{"formula": "Rb2CaCl2I2(100) surface", "sg": "I4/mmm", "case": "8.0 Å thick layer", "xc": "HSEsol", "valence band maximum below the vacuum level [eV]": 5.97}
{"formula": "Ti2Pt3S5Se5", "sg": "Cm", "case": "sheet, 2 layers", "xc": "r2SCAN+D3(BJ)", "remark": "doubtful", "valence band maximum below the vacuum level [eV]": 6.01}